Calculated properties

Formula, Space group, Case, Method, Remark, Absorption coefficient α at λ = 589 nm (SOC included) [per μm]
triclinic Cs4Ni2Te5S, "P1, #1", "gap: HSE06, wavelength: 589, thickness: 500", "r²SCAN with spin-orbit coupling, by independent particles and with the shift to HSE06's gap", rough, 8.65